DFT results

wurtzite AlN [P63mc], K on Al's site, charge +1, spin 3/2, about C3v symmetry, nucleus: N with 3 Al at 1.89 to 1.91 Å and 1 K at 2.33 Å, with the most spin, mean of 3 alike
functional: hybrid DFT (HSE06)
remark: a state with opposed spins is lower; the ground state is unsure
¹⁴N Fermi contact hyperfine constant: 7.72 MHz
¹⁴N dipolar HFCC A$_{dip}$ (A∥ = A$_{iso}$ + 2A_dip): 12.7 MHz
¹⁴N quadrupole coupling constant e²qQ/h: 5.32 MHz
EFG asymmetry (V$_{xx}$ − V$_{yy}$)/V$_{zz}$: 0.03
integrated spin magnetization in the atom's Voronoi volume: 0.805 electrons
integrated s spin density inside the atomic PAW sphere: 0.019 electrons